DFT results

* single interstitial Co atom in a-HfO2, total cell charge +3, mean over cells of the lowest-energy site: r²SCAN (remark: a learned potential made the glass) Bader charge of Co 1.52 e, M_tot 1.5 μ_B
* one Ga atom on free-standing pristine monolayer 1T-TiS2: r2SCAN+rVV10 (remark: this method missed its lab check) depth of the deepest binding site below the free-atom energy (positive if bound) 2.99 eV, saddle-point energy for passing through, measured from the free-atom limit 0.24 eV, energy at the most stable site relative to bulk Ga 0.05 eV, ΔETS for passing through the sheet (ref. bulk Ga) 3.27 eV
* Zr2Al (I4/mcm, No. 140): RPBE + Boltzmann transport (remark: the same calculation in r2SCAN missed its lab check; the mean free path is too short for Boltzmann transport to be reliable) a-axis electron mean free path at 295 K, ρλ/ρph 2.49 nm, electron mean free path λ along c at 295 K, from the ρλ product and the phonon-limited resistivity 2.58 nm, current-weighted electron MFP along a at 295 K 2.72 nm, c-axis electron mean free path at 295 K (current-weighted average) 3.04 nm
* zinc-blende indium(III) arsenide (F-43m, No. 216), nickel incorporated on the indium sublattice, chemical potentials referenced to the elemental phases: HSE (remark: a hybrid suits this metal reservoir poorly; not checked against measurements) formation energy for EF in the middle of the band gap 1.45 eV, most stable charge state with the Fermi level at midgap -1 e, formation energy at the VBM for charge state 0 1.48 eV, formation energy at the VBM for charge state -1 1.66 eV
* B2 ruthenium monoaluminide, r2SCAN-optimized geometry: HSE ⟨vF⟩ 8.67 ×10⁵ m/s
* gaseous BMe(OMe)⁺, singlet, cation of: methoxo(methyl)boron: ωB97X-D3(BJ) q_Hirshfeld(B) 0.52 e, net Hirshfeld charge on the Me ligand 0.21 e, total Hirshfeld charge of the OCH₃ ligand 0.27 e
* Ru(0001) with a (2×2) overlayer of 0.25 ML O in hcp hollow sites, tricarbonyl(trimethylenemethane)ruthenium adsorbed, slab cell with a surface area of 1.01 nm²: optB88-vdW//r2SCAN+rVV10 (remark: not checked against measurements) energy change on adsorption of the intact molecule (negative if bound) -2.49 eV
* gaseous Al2(NiPr2)2H4 in the saturated vapor over solid Al2(NiPr2)2H4, C2/c phase, molecular solid, 2 formula units in each primitive cell: r2SCAN-D4//rev-vdW-DF2 (remark: the same calculation in rev-vdW-DF2 missed its lab check on differences between like compounds; melting and decomposition are ignored; this method overstates metal-organics' vapor pressures, on average over tenfold; a very soft mode may overstate the entropy and pressure) gas-phase mole fraction at the 1 Torr saturation temperature 1
* Co at the (221)[1-10] Σ9 STGB of fcc Cu, taking the place of copper atoms, 2.61 solute atoms per square nanometre: LDA + Landauer transport (remark: the same calculation in r2SCAN missed its lab check on pure metals' clean boundaries; the solute hardly binds there; the solute's site lies off the boundary plane; the functionals differ widely on the added resistance; what a magnetic solute adds depends strongly on the functional; may not be converged) specific resistance of the spin-up channel 0.617 fΩ m², spin-down areal resistance 1.32 fΩ m²
* InGaZnO4 (indium gallium zinc oxide) (P2/m, No. 10), gold incorporated on the gallium sublattice, ordered cation sublattice, most stable configuration taken separately for each charge state: r²SCAN (remark: the supercell may bias an open shell's anisotropy; not checked against measurements) lowest principal elastic dipole moment at charge +1 and EF = Ev (positive sign: defect expands the lattice) 6.6 eV, P2 (principal elastic dipole components ordered P1 ≤ P2 ≤ P3, positive = expansive), q = +1, EF = E_VBM 11.1 eV, largest eigenvalue of the defect force-dipole tensor at charge +1, with the Fermi level at the valence band edge (positive when the defect expands the lattice) 13.3 eV
* gas-phase reaction Te(iBu)Cl → TeCl + iBu: PBE0-D3(BJ) length of the Te-C bond to the dissociating ligand before dissociation 2.139 Å, total Mayer-Wiberg bond order to the leaving ligand 0.97, relaxed force constant of the dissociating bond 204 N/m, Q_Bader(L), L = leaving ligand, reactant geometry -0.14 e, De (frozen fragment geometries) 279 kJ mol⁻¹
* amorphous GaZnO_x (Ga/Zn = 1/2), Zn atom (bonded to 4 O; 3.67 Å from the defect) at an O vacancy holding one H (charge +1; as H on metal; the missing O was bonded to 2 Ga and 1 Zn; nearest metals Ga at 1.7 Å, Zn at 2.9 Å, Ga at 3.0 Å, Zn at 3.4 Å and Zn at 3.4 Å): HSE06 on r2SCAN geometries (remark: such values missed their lab check; a learned potential made the glass) ⁶⁷Zn quadrupolar coupling constant C_Q 17.8 MHz
* amorphous HfO2 with 6.7 OH/nm², reaction O-[C4H12NSi]* + Hf(NMe2)4 → O-Hf(NMe2)3* + [C4H12NSi]NMe2 (Hf(NMe2)4 = tetrakis(dimethylamido)hafnium) at a full inhibitor layer of bis(dimethylamino)dimethylsilane (bound by SiMe2(NMe2)2 + H* → SiC4H12N* + C2H7N; 1.7 per nm²), supercell area 1.19 nm², p_gas = 10 Pa: transition-state theory on HSE06-D3(BJ)//r2SCAN+rVV10 (remark: not checked against measurements; a higher saddle may lie on the way; an unconfirmed saddle; one patch of a glass that a learned potential made; other bonds change too; with estimated vibrations) log10 of the first-order rate constant for reaction of the adsorbed species, in s⁻¹, at 250 °C -12.8
* CoSi2 (cobalt disilicide) (Fm-3m, No. 225), unsupported (111) film with a thickness of 2.97 nm, made, 29-layer slab, Si-terminated on both sides, outermost Si–Si interlayer spacing 1.53 Å before relaxation, transport along [1-21] at 300 K: r²SCAN (remark: not checked against measurements) width-normalized ballistic conductance 28.3 G₀/nm, ballistic conductance per unit cross-sectional area 0.740 ×10¹⁵ S/m², ballistic conductance per unit area relative to bulk 0.911, σ/σ_bulk (same constant τ) 0.763
* Te diffusion along the Σ5 (210)[001] symmetric tilt grain boundary in fcc Ag: RPBE (remark: the same calculation in r2SCAN missed its lab check; may depend on the cell's width) Q ∥ [001] (incl. any defect formation) 0.50 eV, activation energy in the easiest direction minus the bulk value -0.48 eV, effective boundary activation energy with segregation, Qgb + E_seg, minus the bulk activation energy (lowest-Q direction) -0.95 eV
* diamond cubic elemental silicon, silicon self-interstitial, charge -1, spin 1/2, about C2v symmetry, nucleus: Si with 4 Si at 2.34 to 2.35 Å, 3.98 Å from the atom with the most spin, mean of 4 alike: PBEsol on HSE06 geometries (remark: probably depends on the cell's size; sensitive to the k-mesh) integrated spin magnetization in the atom's Voronoi volume 0.009 electrons